DFT results

HSE06 on r²SCAN geometries predicts that an O atom (bonded to 1 In and 2 Ga; 2.46 Å from the defect) at an O vacancy with one H 4.2 Å away (charge -1; as H on metal; the missing O was bonded to 2 In and 2 Ga; the metals nearest to the vacant site are In at 1.6 Å, Zn at 1.8 Å, Ga at 1.9 Å, Ga at 3.1 Å and Ga at 3.6 Å) in a-In–Ga–Zn–O with cation ratio In:Ga:Zn = 2:3:1 (remark: such values missed their lab check; a learned potential made the glass; it may ionize in a larger cell; metals trap two of the electrons, and in HSE06 such forms are almost never as stable as charge +1) has a C_Q(¹⁷O) of 5.71 MHz.
PBEsol on HSE06 geometries predicts that an Y-on-Hf substitution next to a Ta-on-Hf substitution in monoclinic HfO2 (P21/c) (charge +1, spin 1/2, about C1 symmetry, nucleus: Ta with 7 O at 1.90 to 2.20 Å, part of the defect, 3.71 Å from the atom with the most spin) has a net unpaired spin inside the atomic Voronoi polyhedron of -0.002 electrons.